Compound  Symmetry  Functional  Remark  Formation energy referenced to the P63/mmc phases of TiS and VS [meV atom⁻¹]
titanium vanadium sulfide TiVS2  P-31m  WC  doubtful: it includes the strain energy of another functional's geometry  12.39